Relaxed structures from a DFT study of an extra O atom in amorphous W39Si23N38

They can include metastable forms, forms that only their symmetry keeps from distorting, and reference structures, such as a clean host or a free molecule. Many lattices were held, and may come from another functional. Learned potentials proposed many of the starting structures, and made any amorphous part.

A cell of the glass after its guest was taken out (43 N, 26 Si and 43 W atoms), relaxed in r2SCAN:
112
Lattice="10.7998 -0.0253 0.0833 -0.0308 11.4899 0.3174 0.0777 0.3159 11.2006" pbc="T T T"
Si 5.17 0.074 0.223
N 6.77 0.806 0.29
W 5.601 5.412 0.631
N 9.087 11.344 0.647
N 8.251 2.763 0.68
W 0.784 3.356 0.738
Si 8.433 4.439 0.72
N 10.118 4.758 0.734
W 2.997 1.193 0.834
W 3.4 7.333 0.937
N 5.421 3.416 1.03
N 5.383 7.732 0.962
N 7.137 9.662 1.009
N 0.778 1.212 1.203
Si 6.698 2.29 1.173
W 7.33 7.518 1.218
W 1.116 8.987 1.226
W 0.798 6.13 1.358
Si 10.617 11.166 1.463
W 3.284 3.98 1.654
N 7.449 5.321 1.9
Si 9.854 7.906 1.897
N 4.244 5.747 2.162
Si 3.031 10.375 2.225
W 5.454 9.471 2.262
W 7.746 11.35 2.285
N 1.966 7.494 2.425
N 6.677 1.502 2.694
N 9.558 0.432 2.801
Si 0.091 1.511 2.803
W 4.768 0.504 2.928
N 10.683 3.188 2.86
N 8.484 7.97 2.878
W 1.162 4.346 3.443
N 4.649 8.193 3.649
N 3.095 3.513 3.734
Si 7.324 5.165 3.68
Si 4.474 6.479 3.673
Si 7.89 9.31 3.723
Si 10.311 6.235 3.77
W 1.367 9.043 3.798
N 1.224 1.182 3.971
Si 2.847 1.75 3.963
N 6.091 6.231 4.192
Si 7.006 1.876 4.359
N 8.783 5.755 4.436
N 6.856 3.621 4.455
W 3.692 9.644 4.634
N 0.014 10.223 4.647
N 0.154 7.592 4.681
N 3.245 6.104 4.835
N 5.552 1.06 4.893
W 8.998 11.103 5.01
W 6.353 10.556 5.127
Si 3.267 4.407 5.216
W 6 7.974 5.328
N 1.557 4.27 5.602
N 2.856 1.584 5.754
W 1.188 6.242 5.874
Si 10.396 8.802 5.916
Si 8.387 6.405 6.02
W 1.001 11.585 5.984
Si 6.231 3.965 6.06
N 4.555 4.09 6.217
W 4.165 11.635 6.345
Si 8.441 2.202 6.607
N 7.131 5.337 6.637
W 3.472 7.589 6.574
N 7.725 10.973 6.607
N 9.309 3.68 6.732
N 3.514 9.646 6.724
N 0.423 1.745 6.771
W 8.062 8.96 6.874
N 0.881 9.622 6.854
N 6.817 2.725 7.132
W 0.317 3.97 7.246
W 2.259 1.845 7.629
W 5.915 6.746 7.603
N 5.513 11.551 7.833
W 5.205 9.488 7.905
W 9.989 6.808 7.979
N 8.81 1.29 8.067
W 3.921 4.745 8.085
Si 1.809 6.182 8.219
W 2.254 10.289 8.222
W 8.395 4.822 8.303
W 10.259 9.75 8.346
W 10.655 0.688 8.514
N 3.779 2.76 8.55
N 8.797 8.281 8.737
W 7.347 11.349 8.659
Si 6.51 2.443 8.902
W 4.455 0.774 9.013
N 5.884 8.051 9.183
W 3.832 7.569 9.329
N 9.59 3.651 9.423
Si 5.951 5.124 9.471
Si 0.385 2.885 9.622
Si 2.024 0.723 9.85
W 7.593 7.119 9.94
W 10.809 5.402 9.991
W 8.585 1.788 10.157
Si 1.583 7.898 10.272
Si 0.671 10.306 10.285
W 4.484 3.422 10.395
N 7.636 5.209 10.464
W 2.662 5.508 10.506
W 9.879 8.229 10.632
W 5.814 9.512 10.618
Si 8.431 10.376 10.836
W 3.251 10.199 10.86
N 2.646 3.379 11.131

A cell of the glass after its guest was taken out (43 N, 26 Si and 43 W atoms), relaxed in r2SCAN:
112
Lattice="10.7998 -0.0253 0.0833 -0.0308 11.4899 0.3174 0.0777 0.3159 11.2006" pbc="T T T"
Si 5.168 0.073 0.175
N 6.772 0.77 0.342
W 5.591 5.393 0.648
N 8.24 2.743 0.696
W 0.761 3.32 0.743
Si 8.42 4.421 0.708
N 10.109 4.731 0.725
N 9.072 11.3 0.715
W 2.988 1.144 0.777
W 3.414 7.316 0.935
N 5.407 7.692 0.969
N 7.133 9.616 1.014
N 5.415 3.388 1.072
N 0.748 1.176 1.222
Si 6.698 2.259 1.211
W 7.36 7.497 1.182
W 1.134 8.952 1.213
W 0.801 6.098 1.347
Si 10.616 11.106 1.508
W 3.284 3.983 1.658
N 7.442 5.31 1.892
Si 9.861 7.908 1.88
N 4.245 5.743 2.189
Si 3.027 10.355 2.212
W 5.465 9.454 2.255
W 7.716 11.255 2.348
N 1.983 7.465 2.416
N 6.716 1.442 2.73
N 9.577 0.272 2.848
Si 0.052 1.457 2.818
N 8.493 8.02 2.838
W 4.723 0.48 2.932
N 10.646 3.139 2.861
W 1.129 4.303 3.442
N 3.075 3.511 3.729
Si 7.305 5.202 3.676
Si 10.311 6.215 3.736
Si 4.489 6.499 3.697
N 4.669 8.229 3.657
W 1.452 8.986 3.803
Si 7.798 9.207 3.898
N 1.209 1.153 3.967
Si 2.823 1.747 3.958
N 6.1 6.278 4.205
Si 6.822 1.984 4.349
N 8.782 5.756 4.411
N 6.808 3.676 4.482
N 0.184 7.548 4.639
W 3.768 9.722 4.615
N 0.11 10.139 4.636
N 5.374 1.182 4.869
N 3.26 6.115 4.861
W 9.122 10.912 5.085
Si 3.248 4.407 5.215
N 8.055 1.197 5.323
W 6.052 8.096 5.292
N 1.539 4.25 5.599
W 6.45 10.907 5.707
N 2.773 1.621 5.753
W 1.179 6.215 5.867
Si 10.489 8.695 5.941
Si 8.387 6.413 5.987
W 1.044 11.582 5.994
W 4.047 0.175 6.085
Si 6.202 4.019 6.109
N 4.523 4.079 6.23
N 7.129 5.38 6.618
W 3.456 7.59 6.583
Si 8.345 2.2 6.747
N 9.272 3.634 6.715
N 3.553 9.613 6.706
N 0.375 1.722 6.765
W 8.092 8.884 6.768
N 0.919 9.623 6.864
W 0.28 3.952 7.243
N 6.803 2.856 7.267
W 5.909 6.755 7.579
N 5.709 11.499 7.596
W 2.209 1.871 7.652
W 5.295 9.459 7.845
W 9.993 6.806 7.942
N 8.743 1.258 8.137
W 3.909 4.722 8.1
Si 1.796 6.139 8.223
W 2.306 10.229 8.229
W 8.382 4.795 8.28
W 10.237 9.76 8.297
W 10.616 0.658 8.503
N 3.762 2.738 8.566
N 8.803 8.286 8.713
W 7.315 11.233 8.796
W 4.522 0.72 8.922
Si 6.474 2.392 8.986
N 5.871 8.034 9.196
W 3.84 7.535 9.322
N 9.594 3.627 9.396
Si 5.914 5.136 9.486
Si 0.357 2.839 9.638
Si 2.05 0.682 9.808
W 7.607 7.098 9.914
W 10.789 5.375 9.975
W 8.568 1.731 10.213
Si 1.597 7.87 10.276
Si 0.669 10.271 10.261
W 4.478 3.387 10.412
N 7.632 5.181 10.438
W 2.659 5.48 10.507
W 9.906 8.202 10.607
W 5.853 9.514 10.603
W 3.277 10.191 10.867
Si 8.451 10.336 10.89
N 2.63 3.346 11.149

A cell of the glass after its guest was taken out (43 N, 26 Si and 43 W atoms), relaxed in r2SCAN:
112
Lattice="10.7998 -0.0253 0.0833 -0.0308 11.4899 0.3174 0.0777 0.3159 11.2006" pbc="T T T"
Si 5.15 0.048 0.286
N 6.77 0.766 0.301
W 5.584 5.422 0.608
W 2.965 1.162 0.675
N 8.2 2.781 0.698
W 0.735 3.331 0.73
Si 8.395 4.452 0.724
N 10.087 4.736 0.74
N 9.094 11.332 0.717
W 3.361 7.309 0.9
N 5.357 7.75 0.921
N 5.396 3.409 1.041
N 7.129 9.659 1.028
N 0.776 1.188 1.234
Si 6.669 2.265 1.187
W 7.305 7.524 1.197
W 1.098 8.964 1.209
W 0.772 6.105 1.333
W 3.256 3.998 1.635
Si 10.601 11.132 1.575
N 7.41 5.341 1.893
Si 9.842 7.882 1.898
N 4.227 5.754 2.143
Si 3.007 10.405 2.208
W 5.445 9.452 2.254
W 7.714 11.295 2.336
N 1.957 7.461 2.389
N 6.699 1.466 2.721
N 9.61 0.28 2.83
Si 0.076 1.474 2.838
N 8.459 7.974 2.846
W 4.74 0.502 2.944
N 10.64 3.148 2.86
W 1.126 4.306 3.437
N 4.605 8.195 3.619
N 3.075 3.518 3.716
Si 7.275 5.177 3.675
Si 10.291 6.193 3.749
Si 4.441 6.473 3.66
W 1.408 9.008 3.758
Si 7.88 9.209 3.867
N 1.225 1.166 3.995
Si 2.841 1.755 3.968
N 6.055 6.245 4.18
Si 6.889 1.944 4.363
N 8.754 5.729 4.425
N 6.776 3.651 4.469
N 0.196 7.539 4.617
W 3.702 9.697 4.558
N 0.087 10.162 4.653
N 3.217 6.109 4.829
N 5.473 1.077 4.914
W 9.102 10.909 5.118
Si 3.237 4.406 5.206
N 8.218 1.277 5.267
W 5.957 8.019 5.271
W 6.311 10.633 5.264
N 1.527 4.235 5.596
N 2.826 1.647 5.767
W 1.188 6.202 5.866
Si 10.522 8.672 5.916
Si 8.356 6.363 6.013
W 1.119 11.523 5.996
Si 6.179 3.975 6.093
N 4.506 4.109 6.23
W 4.047 11.615 6.345
W 3.467 7.604 6.565
N 7.092 5.332 6.657
W 8.099 8.877 6.664
N 3.642 9.617 6.651
N 0.39 1.708 6.774
Si 8.313 2.15 6.764
N 9.225 3.602 6.837
N 1.083 9.551 6.768
N 6.702 2.706 7.171
W 0.262 3.948 7.233
W 2.235 1.926 7.588
W 5.9 6.805 7.575
W 5.356 9.638 7.8
W 9.931 6.88 7.94
W 3.852 4.76 8.086
N 8.663 1.165 8.155
Si 1.729 6.145 8.216
W 2.408 10.131 8.233
W 10.457 9.674 8.251
W 10.597 0.616 8.444
W 8.351 4.843 8.357
N 3.752 2.773 8.554
N 8.733 8.518 8.704
W 7.912 10.729 8.694
Si 6.513 2.613 8.944
W 4.458 0.82 8.986
N 6.065 11.2 8.99
N 5.899 8.129 9.145
W 3.866 7.62 9.256
Si 5.921 5.123 9.433
N 9.531 3.662 9.468
Si 0.269 2.819 9.647
Si 2.029 0.683 9.739
W 7.599 7.166 9.916
W 10.739 5.413 9.987
W 8.588 1.789 10.207
Si 1.599 7.987 10.169
Si 0.637 10.329 10.286
W 4.443 3.428 10.411
N 7.617 5.263 10.473
W 2.618 5.535 10.487
W 9.922 8.184 10.629
W 5.826 9.574 10.592
W 3.215 10.184 10.921
Si 8.533 10.264 11.036
N 2.594 3.416 11.112

A cell of the glass after its guest was taken out (43 N, 26 Si and 43 W atoms), relaxed in r2SCAN:
112
Lattice="10.7998 -0.0253 0.0833 -0.0308 11.4899 0.3174 0.0777 0.3159 11.2006" pbc="T T T"
Si 5.218 0.005 0.223
N 6.808 0.764 0.316
W 5.593 5.389 0.627
W 3.004 1.131 0.703
N 8.244 2.762 0.706
W 0.73 3.318 0.744
Si 8.414 4.435 0.74
N 9.107 11.347 0.696
N 10.101 4.751 0.751
W 3.41 7.328 0.888
N 5.414 3.378 1.021
N 5.384 7.719 0.996
N 7.16 9.631 1.068
N 0.801 1.183 1.23
Si 6.703 2.26 1.179
W 7.328 7.483 1.245
W 1.124 8.966 1.195
W 0.792 6.105 1.345
Si 10.621 11.132 1.543
W 3.266 3.961 1.666
N 7.43 5.317 1.914
Si 9.873 7.895 1.898
N 4.225 5.731 2.152
Si 3.047 10.354 2.18
W 5.494 9.464 2.332
W 7.749 11.289 2.335
N 1.971 7.47 2.389
N 6.743 1.468 2.701
N 9.638 0.276 2.808
Si 0.09 1.474 2.831
W 4.749 0.507 2.857
N 10.648 3.148 2.858
N 8.502 7.941 2.87
W 1.154 4.281 3.453
N 3.088 3.442 3.742
Si 7.288 5.193 3.689
Si 4.426 6.491 3.657
N 4.563 8.222 3.681
Si 10.317 6.18 3.777
W 1.425 9.003 3.77
Si 7.875 9.179 3.85
N 1.213 1.164 4.002
Si 2.857 1.653 3.992
N 6.058 6.28 4.166
Si 6.909 1.971 4.332
N 8.769 5.735 4.444
N 6.775 3.673 4.467
W 3.694 9.74 4.611
N 0.057 10.12 4.63
N 0.22 7.518 4.66
N 5.474 1.101 4.801
N 3.207 6.086 4.808
W 9.063 10.967 5.053
Si 3.263 4.386 5.191
W 6.355 10.608 5.217
N 8.23 1.33 5.252
W 5.932 8.008 5.302
N 1.572 4.207 5.63
N 2.885 1.346 5.751
W 1.229 6.187 5.892
Si 10.473 8.695 5.899
Si 8.368 6.383 6.025
W 0.946 11.489 5.961
Si 6.182 4 6.092
N 4.507 4.088 6.235
W 4.498 0.26 6.323
N 7.094 5.358 6.645
W 3.455 7.694 6.587
Si 8.333 2.193 6.748
W 8.067 8.887 6.696
N 3.607 9.845 6.678
N 0.43 1.716 6.766
N 9.26 3.629 6.83
N 0.976 9.526 6.811
N 6.733 2.766 7.181
W 0.3 3.926 7.243
W 2.3 1.826 7.559
W 5.879 6.775 7.608
W 5.27 9.557 7.946
W 9.901 6.857 7.994
N 5.887 11.626 8.044
N 8.667 1.206 8.127
W 3.862 4.811 8.08
Si 1.712 6.194 8.243
W 2.307 10.297 8.19
W 10.317 9.721 8.264
W 10.583 0.645 8.444
W 8.344 4.824 8.356
N 3.731 2.812 8.545
N 8.693 8.425 8.73
W 7.663 10.845 8.676
Si 6.497 2.582 8.949
W 4.474 0.822 9.055
N 5.862 8.041 9.215
W 3.805 7.575 9.301
N 9.497 3.636 9.504
Si 5.932 5.099 9.457
Si 0.283 2.834 9.627
Si 1.98 0.729 9.762
W 10.735 5.367 9.985
W 7.577 7.131 9.967
W 8.57 1.781 10.19
Si 1.548 7.882 10.244
Si 0.644 10.305 10.247
W 4.428 3.43 10.398
N 7.606 5.224 10.504
W 2.586 5.487 10.521
W 9.878 8.245 10.618
W 5.795 9.489 10.683
W 3.219 10.207 10.793
Si 8.466 10.333 10.982
N 2.595 3.38 11.141

A cell of the glass after its guest was taken out (43 N, 26 Si and 43 W atoms), relaxed in r2SCAN:
112
Lattice="10.7998 -0.0253 0.0833 -0.0308 11.4899 0.3174 0.0777 0.3159 11.2006" pbc="T T T"
N 6.781 0.778 0.249
Si 5.185 0.001 0.274
N 8.197 2.795 0.623
W 5.597 5.44 0.614
W 2.996 1.194 0.712
Si 8.409 4.462 0.707
N 9.101 11.355 0.676
W 0.751 3.35 0.75
N 10.099 4.741 0.752
W 3.342 7.278 0.898
N 5.352 7.764 0.907
N 5.376 3.424 0.988
N 7.11 9.659 1.046
Si 6.653 2.294 1.095
N 0.828 1.206 1.25
W 7.299 7.516 1.21
W 0.752 6.158 1.329
W 1.103 8.993 1.251
Si 10.602 11.182 1.56
W 3.215 4.03 1.7
N 7.426 5.35 1.879
Si 9.844 7.908 1.917
N 4.253 5.785 2.144
W 5.44 9.465 2.276
Si 3.02 10.42 2.266
W 7.748 11.361 2.278
N 1.964 7.492 2.415
N 6.698 1.521 2.622
N 9.619 0.408 2.777
W 4.788 0.509 2.885
Si 0.139 1.518 2.852
N 10.663 3.184 2.868
N 8.467 7.966 2.877
W 1.174 4.293 3.486
N 3.101 3.429 3.75
Si 7.304 5.191 3.659
Si 4.437 6.501 3.675
N 4.556 8.236 3.724
Si 10.322 6.206 3.767
W 1.436 9.022 3.823
Si 7.891 9.288 3.759
N 1.251 1.198 4.046
Si 2.907 1.648 4.064
N 6.061 6.243 4.181
Si 7.071 1.919 4.263
N 6.865 3.638 4.404
N 8.777 5.736 4.424
N 0.051 10.185 4.627
N 0.202 7.543 4.674
W 3.702 9.774 4.734
N 5.603 1.143 4.79
N 3.195 6.032 4.775
W 9.051 11.133 5.036
W 6.349 10.645 5.104
Si 3.271 4.353 5.206
W 5.954 8.005 5.3
N 1.57 4.174 5.662
N 2.986 1.408 5.84
W 1.157 6.138 5.878
Si 10.492 8.767 5.884
Si 6.221 3.906 6.021
Si 8.365 6.326 6.021
W 0.926 11.512 5.991
N 4.552 4.067 6.211
W 4.73 0.461 6.427
N 7.754 10.964 6.541
W 3.386 7.418 6.554
Si 8.363 2.045 6.652
N 7.109 5.259 6.651
W 8.138 8.922 6.657
N 3.549 10.329 6.663
N 0.442 1.71 6.818
N 9.215 3.538 6.814
N 1.056 9.518 6.803
N 6.672 2.532 7.014
W 0.242 3.901 7.282
W 5.256 9.454 7.53
W 2.308 1.823 7.609
W 5.904 6.726 7.577
W 3.912 4.916 8.02
W 9.861 6.866 7.983
N 8.674 1.131 8.132
Si 1.656 6.218 8.225
W 2.318 10.334 8.248
W 8.377 4.809 8.343
W 10.418 9.637 8.304
N 5.785 11.469 8.382
W 10.59 0.596 8.471
N 3.688 2.914 8.536
W 7.732 10.694 8.606
N 8.656 8.543 8.723
Si 6.551 2.635 8.84
N 5.82 8.152 9.085
W 4.404 0.959 9.153
W 3.803 7.646 9.173
N 9.607 3.633 9.423
Si 6.006 5.113 9.433
Si 0.342 2.802 9.661
Si 1.992 0.704 9.82
W 7.547 7.193 9.917
W 10.75 5.412 9.994
W 8.578 1.785 10.147
Si 1.565 8.042 10.165
W 4.415 3.532 10.344
Si 0.583 10.346 10.336
N 7.651 5.266 10.445
W 2.631 5.604 10.478
W 5.757 9.504 10.622
W 9.879 8.205 10.655
W 3.185 10.19 10.952
Si 8.453 10.314 10.993
N 2.643 3.471 11.182

A cell of the glass with one added O atom (43 N, 1 O, 26 Si and 43 W atoms), relaxed in r2SCAN:
113
Lattice="10.7998 -0.0253 0.0833 -0.0308 11.4899 0.3174 0.0777 0.3159 11.2006" pbc="T T T"
Si 5.135 0.058 0.343
N 6.737 0.82 0.307
N 8.026 2.914 0.369
W 5.296 5.555 0.44
N 7.426 5.7 0.478
N 9.054 11.329 0.702
W 2.935 1.171 0.773
W 0.767 3.254 0.791
N 10.109 4.64 0.772
N 5.19 7.863 0.8
Si 8.442 4.416 0.998
W 3.224 7.19 0.996
N 7.025 9.731 0.953
Si 6.588 2.388 1.113
N 5.306 3.548 1.096
W 7.115 7.62 1.079
N 0.785 1.125 1.314
W 1.033 8.936 1.294
W 0.725 6.054 1.424
Si 10.533 11.104 1.627
W 3.245 4.029 1.758
Si 9.775 7.802 1.865
N 4.233 5.808 2.204
W 5.415 9.479 2.269
Si 2.977 10.398 2.325
W 7.651 11.347 2.285
O 7.939 4.364 2.533
N 1.882 7.451 2.517
N 6.752 1.581 2.64
N 8.319 7.877 2.714
N 9.609 0.276 2.831
W 4.748 0.511 2.91
Si 0.112 1.437 2.918
N 10.673 3.105 2.905
W 1.152 4.237 3.536
Si 4.527 6.48 3.721
N 4.62 8.23 3.738
N 3.102 3.396 3.797
Si 10.311 6.137 3.843
Si 7.914 9.187 3.764
Si 7.371 5.027 3.889
W 1.547 8.906 3.897
N 1.243 1.148 4.103
Si 2.897 1.611 4.126
N 6.158 6.209 4.13
Si 6.907 1.965 4.293
N 6.766 3.598 4.644
N 8.785 5.742 4.557
N 0.187 10.085 4.631
N 0.219 7.469 4.715
N 5.471 1.149 4.793
N 3.276 6.013 4.825
W 3.797 9.806 4.771
W 9.199 10.851 5.064
N 8.134 1.136 5.224
Si 3.267 4.332 5.239
W 6.502 10.773 5.173
W 6.051 8.092 5.25
N 1.587 4.126 5.714
N 2.995 1.319 5.894
W 1.17 6.07 5.947
Si 10.558 8.69 5.917
Si 8.233 6.408 6.04
W 1.025 11.439 6.045
Si 6.126 3.858 6.199
N 4.465 3.998 6.327
W 4.784 0.462 6.562
W 3.402 7.346 6.572
Si 8.253 2.028 6.726
N 9.174 3.477 6.73
N 7.044 5.24 6.713
W 8.175 8.858 6.653
N 3.585 10.365 6.685
N 0.435 1.636 6.813
N 1.135 9.465 6.825
N 6.587 2.478 7.153
W 0.236 3.824 7.314
W 5.293 9.438 7.413
W 5.814 6.729 7.562
W 2.287 1.788 7.657
W 9.919 6.831 7.852
N 8.648 1.089 8.125
W 3.941 4.937 8.079
W 8.529 4.794 8.152
Si 1.679 6.229 8.29
W 10.432 9.647 8.264
W 2.396 10.221 8.306
W 10.58 0.567 8.475
N 3.571 2.893 8.639
W 7.7 10.725 8.587
N 8.608 8.732 8.747
N 5.739 11.234 8.656
Si 6.486 2.551 8.948
N 5.749 8.165 9.055
W 4.356 0.904 9.245
W 3.765 7.675 9.199
N 9.563 3.565 9.353
Si 6.146 4.959 9.358
Si 0.28 2.702 9.712
N 9.243 6.348 9.737
Si 1.95 0.665 9.861
W 7.38 7.071 9.894
W 10.84 5.22 10.024
W 8.543 1.744 10.173
Si 1.528 8.035 10.216
W 4.403 3.525 10.346
Si 0.547 10.314 10.354
W 5.698 9.654 10.483
W 2.686 5.628 10.567
W 9.863 8.191 10.559
Si 8.449 10.306 10.947
W 3.109 10.189 11.036
N 2.67 3.457 11.258

A cell of the glass after its guest was taken out (43 N, 26 Si and 43 W atoms), relaxed in r2SCAN:
112
Lattice="10.7998 -0.0253 0.0833 -0.0308 11.4899 0.3174 0.0777 0.3159 11.2006" pbc="T T T"
Si 5.128 0.069 0.34
N 6.729 0.842 0.301
W 5.276 5.534 0.452
N 8.028 2.955 0.577
N 7.395 5.692 0.603
N 9.051 11.341 0.685
W 2.925 1.187 0.768
W 0.699 3.259 0.81
N 10.059 4.667 0.843
N 5.178 7.866 0.798
N 7.024 9.742 0.944
W 3.218 7.184 0.983
Si 6.546 2.382 1.144
N 5.26 3.535 1.119
W 7.095 7.627 1.109
N 0.768 1.133 1.318
Si 8.387 4.453 1.299
W 1.041 8.951 1.286
W 0.714 6.079 1.406
Si 10.527 11.11 1.62
W 3.178 4.04 1.769
Si 9.782 7.829 1.85
N 4.211 5.801 2.2
W 5.412 9.488 2.266
Si 2.98 10.41 2.315
W 7.653 11.347 2.272
N 1.89 7.465 2.501
N 6.716 1.544 2.653
N 8.337 7.903 2.709
N 9.602 0.264 2.83
W 4.753 0.499 2.932
Si 0.093 1.439 2.922
N 10.605 3.103 2.915
W 1.143 4.181 3.566
Si 7.447 5.022 3.647
Si 4.556 6.471 3.705
N 4.628 8.226 3.733
N 3.109 3.382 3.799
Si 10.374 6.139 3.814
Si 7.919 9.198 3.763
W 1.549 8.923 3.882
N 6.209 6.202 4.05
N 1.232 1.177 4.11
Si 2.897 1.603 4.127
Si 6.927 1.944 4.294
N 6.848 3.607 4.527
N 8.829 5.705 4.464
N 0.192 10.089 4.638
N 0.248 7.472 4.704
N 5.485 1.147 4.814
N 3.309 6.008 4.82
W 3.796 9.794 4.767
W 9.202 10.845 5.076
N 8.159 1.133 5.234
Si 3.295 4.328 5.228
W 6.068 8.077 5.232
W 6.5 10.757 5.187
N 1.616 4.115 5.722
N 2.991 1.299 5.896
W 1.185 6.065 5.937
Si 10.58 8.676 5.921
Si 8.257 6.372 5.956
Si 6.184 3.879 6.102
W 1.031 11.441 6.051
N 4.52 3.995 6.285
W 4.783 0.447 6.57
W 3.415 7.322 6.563
W 8.189 8.834 6.637
Si 8.278 2.032 6.736
N 7.078 5.243 6.662
N 3.601 10.347 6.691
N 0.431 1.636 6.82
N 9.211 3.475 6.759
N 1.138 9.468 6.829
N 6.627 2.522 7.115
W 0.266 3.823 7.306
W 5.305 9.412 7.412
W 5.856 6.705 7.563
W 2.287 1.792 7.654
W 9.886 6.84 7.858
W 3.959 4.932 8.046
N 8.626 1.099 8.154
W 8.51 4.806 8.156
Si 1.647 6.193 8.288
W 10.438 9.657 8.264
W 2.406 10.218 8.31
W 10.561 0.586 8.482
N 3.576 2.908 8.623
W 7.709 10.705 8.563
N 8.632 8.703 8.726
N 5.743 11.203 8.662
Si 6.458 2.534 8.918
N 5.756 8.142 9.061
W 4.366 0.913 9.237
W 3.766 7.654 9.178
N 9.475 3.587 9.437
Si 6.14 4.94 9.368
Si 0.247 2.733 9.714
N 9.205 6.345 9.751
Si 1.949 0.685 9.861
W 7.353 7.037 9.951
W 10.792 5.23 10.074
W 8.531 1.828 10.216
Si 1.522 8.033 10.206
Si 0.556 10.322 10.348
W 4.366 3.541 10.351
W 2.679 5.633 10.545
W 9.857 8.193 10.544
W 5.702 9.654 10.473
Si 8.45 10.311 10.935
W 3.114 10.2 11.022
N 2.616 3.474 11.263

A cell of the glass after its guest was taken out (43 N, 26 Si and 43 W atoms), relaxed in r2SCAN:
112
Lattice="10.7998 -0.0253 0.0833 -0.0308 11.4899 0.3174 0.0777 0.3159 11.2006" pbc="T T T"
Si 5.155 0.011 0.338
N 6.764 0.803 0.281
N 7.946 3.032 0.371
Si 8.251 4.707 0.621
W 5.41 5.395 0.637
W 2.938 1.186 0.73
N 10.016 4.712 0.726
N 9.077 11.328 0.676
W 0.645 3.27 0.787
N 5.292 7.798 0.884
W 3.308 7.107 0.971
N 7.099 9.607 0.965
Si 6.574 2.357 1.102
N 5.19 3.39 1.119
W 7.197 7.429 1.221
N 0.776 1.135 1.297
W 1.097 8.942 1.262
W 0.694 6.089 1.351
Si 10.559 11.099 1.603
W 3.082 4.062 1.804
Si 9.815 7.87 1.832
N 7.274 5.315 1.946
N 4.206 5.757 2.29
W 5.495 9.462 2.307
Si 3.03 10.403 2.278
W 7.681 11.307 2.266
N 1.92 7.441 2.466
N 6.825 1.551 2.611
N 9.625 0.241 2.824
N 8.447 7.924 2.792
W 4.771 0.489 2.922
Si 0.088 1.447 2.894
N 10.532 3.1 2.866
W 1.073 4.154 3.56
Si 7.237 5.192 3.692
N 3.074 3.402 3.801
Si 10.3 6.138 3.762
Si 4.448 6.528 3.775
N 4.584 8.271 3.764
Si 7.912 9.178 3.816
W 1.574 8.917 3.851
N 1.236 1.219 4.084
Si 2.908 1.623 4.106
Si 6.946 1.994 4.246
N 6.051 6.26 4.265
N 8.733 5.72 4.41
N 6.796 3.662 4.46
N 0.218 7.472 4.632
N 0.208 10.073 4.597
N 5.504 1.193 4.764
W 3.795 9.865 4.777
N 3.212 6.052 4.87
W 9.231 10.85 5.071
N 8.143 1.144 5.21
Si 3.244 4.353 5.228
W 6.523 10.814 5.204
W 6.026 8.119 5.298
N 1.568 4.135 5.713
N 3.018 1.343 5.875
W 1.131 6.093 5.9
Si 10.592 8.658 5.89
Si 8.249 6.366 5.958
W 1.04 11.449 6.008
Si 6.154 3.902 6.069
N 4.495 4.038 6.257
W 4.823 0.493 6.542
W 3.393 7.369 6.594
W 8.185 8.849 6.636
Si 8.242 2.025 6.719
N 9.178 3.466 6.73
N 7.061 5.24 6.683
N 3.636 10.381 6.7
N 0.446 1.649 6.796
N 1.159 9.485 6.791
N 6.576 2.516 7.074
W 0.238 3.82 7.295
W 5.325 9.44 7.457
W 2.299 1.789 7.629
W 5.869 6.704 7.639
W 9.883 6.856 7.812
W 3.966 4.948 8.042
N 8.62 1.091 8.133
W 8.523 4.795 8.133
Si 1.681 6.251 8.249
W 10.45 9.674 8.216
W 2.402 10.268 8.277
W 10.57 0.587 8.44
N 3.607 2.916 8.59
W 7.699 10.696 8.578
N 5.769 11.324 8.618
N 8.68 8.712 8.705
Si 6.461 2.59 8.893
N 5.799 8.126 9.117
W 4.367 0.941 9.24
W 3.764 7.68 9.182
N 9.533 3.581 9.368
Si 6.126 4.949 9.45
Si 0.249 2.697 9.709
N 9.274 6.333 9.736
Si 1.951 0.67 9.843
W 0.071 5.247 9.918
W 7.42 6.898 10.047
W 8.525 1.812 10.166
Si 1.531 7.97 10.233
Si 0.576 10.293 10.303
W 4.353 3.54 10.356
W 2.718 5.629 10.502
W 9.881 8.193 10.529
W 5.729 9.551 10.568
Si 8.468 10.295 10.945
W 3.136 10.166 10.983
N 2.594 3.483 11.286
